Relaxed structures from a DFT study of the aqueous cleavage of the Si-H bond of Si(CH3)3-H (a cluster model of hydrogen-rich SiC or SiCO) by F⁻; 3 further explicit waters

They can include metastable forms and fragments. Learned potentials proposed many of the starting structures.

The reactants' complex (3 C, 1 F, 16 H, 3 O and 1 Si atoms, charge -1, singlet), relaxed in B3LYP-D4 in a continuum of water:
24
pbc="F F F"
C -1.333 1.14 -1.205
Si -0.055 1.738 0.029
C 1.665 1.219 -0.504
C -0.44 1.096 1.746
H -0.102 3.234 0.066
F 0.065 -2.585 0.069
O 1.943 -1.845 1.691
O 0.602 -1.9 -2.37
O -2.374 -1.984 0.695
H -2.349 1.447 -0.907
H -1.134 1.543 -2.212
H -1.315 0.04 -1.27
H 1.733 0.12 -0.563
H 2.427 1.569 0.213
H 1.915 1.628 -1.497
H -0.413 -0.005 1.761
H 0.294 1.465 2.482
H -1.444 1.415 2.074
H 1.214 -2.112 1.062
H 2.082 -0.903 1.518
H 0.533 -0.934 -2.389
H 0.393 -2.147 -1.425
H -1.428 -2.194 0.452
H -2.477 -1.045 0.484

The products' complex (3 C, 1 F, 16 H, 3 O and 1 Si atoms, charge -1, singlet), relaxed in B3LYP-D4 in a continuum of water:
24
pbc="F F F"
C 0.802 0.816 -1.59
Si 1.085 -0.047 0.029
C -0.078 -1.467 0.303
C 2.862 -0.515 0.294
H 1.718 -1.016 3.532
F 0.727 1.071 1.203
O -3.127 1.207 -0.625
O -2.132 1.498 1.752
O -2.585 -0.634 -2.346
H 0.975 0.115 -2.424
H -0.234 1.184 -1.662
H 1.487 1.67 -1.712
H -1.127 -1.138 0.247
H 0.081 -2.234 -0.474
H 0.092 -1.935 1.286
H 3.524 0.362 0.201
H 3.011 -0.962 1.29
H 3.169 -1.256 -0.462
H -3.205 2.065 -1.066
H 1.032 -1.043 3.86
H -1.173 1.397 1.654
H -2.506 1.398 0.804
H -2.779 0.117 -1.669
H -1.621 -0.653 -2.425

An intermediate (3 C, 1 F, 16 H, 3 O and 1 Si atoms, charge -1, singlet), relaxed in B3LYP-D4 in a continuum of water:
24
pbc="F F F"
C -0.354 -1.605 -0.276
Si -0.002 -0.293 1.052
C 0.161 1.58 0.781
C -0.064 -0.881 2.845
H 1.582 -0.495 0.915
F -1.97 0.025 1.036
O 2.322 0.228 -1.47
O 0.007 1.061 -2.832
O -2.5 0.948 -1.409
H -1.333 -2.09 -0.142
H 0.429 -2.381 -0.264
H -0.345 -1.153 -1.281
H 1.085 1.946 1.26
H 0.243 1.814 -0.293
H -0.691 2.151 1.18
H 0.574 -0.24 3.477
H 0.336 -1.907 2.92
H -1.08 -0.878 3.269
H 2.095 -0.07 -0.555
H 2.704 -0.556 -1.892
H -0.057 0.491 -3.613
H 0.804 0.736 -2.351
H -1.63 0.962 -1.858
H -2.314 0.605 -0.499

An intermediate (3 C, 1 F, 16 H, 3 O and 1 Si atoms, charge -1, singlet), relaxed in B3LYP-D4 in a continuum of water:
24
pbc="F F F"
C 1.219 2.452 1.149
Si 1.205 0.769 0.371
C 0.357 -0.508 1.415
C 2.876 0.226 -0.224
H -2.943 -1.508 -1.582
F 0.269 0.916 -1.001
O -2.718 -2.537 0.685
O -0.555 -1.584 -2.388
O -2.678 0.916 -0.912
H 1.656 3.202 0.469
H 1.825 2.433 2.07
H 0.199 2.775 1.417
H 0.911 -0.652 2.357
H -0.67 -0.196 1.666
H 0.313 -1.478 0.892
H 3.318 0.972 -0.904
H 2.814 -0.738 -0.755
H 3.557 0.1 0.634
H -1.945 -2.101 1.076
H -2.8 -2.116 -0.228
H -0.184 -0.763 -2.027
H -1.509 -1.57 -2.072
H -2.803 -0.045 -1.174
H -1.713 1.032 -0.934

A reactant or product on its own (3 C, 10 H and 1 Si atoms, singlet), relaxed in B3LYP-D4 in a continuum of water:
14
pbc="F F F"
C -0.802 -1.274 -0.955
Si 0.123 0.254 -0.388
C -0.971 1.323 0.696
C 1.69 -0.223 0.523
H -1.103 -1.887 -0.088
H -1.715 -1.003 -1.512
H -0.175 -1.9 -1.612
H 0.505 1.048 -1.597
H -1.276 0.77 1.601
H -1.886 1.628 0.161
H -0.444 2.236 1.018
H 2.35 -0.835 -0.114
H 2.254 0.67 0.84
H 1.449 -0.81 1.425
